First-principles data

r2SCAN meta-GGA gives Bi on Cd's site in zinc-blende CdTe in F-43m (charge +1, atom: Cd with 4 Te at 2.82 to 2.88 Å, 4.7 Å from the defect) a Bader charge of Cd (ground state) of 0.59 e and a change in the Bader charge of Cd (from the perfect crystal) of -0.01 e.